Simulation summary

Compound, Symmetry, Case, Functional, Surface formation energy [J/m²]
β-Al2TiO5, Cmcm, (011) surface, DFT-r2SCAN, 1.0